hexagonal TaSe2 (tantalum diselenide) [No. 194], 2D form, 4-layer slab / PBE+D3(BJ) / average nearest-neighbor distance 2.596 Å / thickness between the outermost atoms 22.44 Å / mean interlayer spacing ⟨d⟩ 6.356 Å